| Formula | Case | Method | Remark | Fermi level position above the Si0.75Ge0.25 VBM where the stable charge state changes between +1 and -1 [eV] |
|---|---|---|---|---|
| H at an interstitial site near the interface between HfO2/SiO2 and strained Si0.75Ge0.25(001) (in-plane lattice parameter of Si) | 0.6 Å into the amorphous SiO2 from interface 4, the lower (001) face of Si0.75Ge0.25 against SiO2, bonded to 2 Si at charge +1, bonded to 1 Si at charge -1 | DFT-r2SCAN | one site in one model; a metastable level in HSE06; its depth differs with its charge; the same calculation in HSE06 missed its lab check | 0.18 |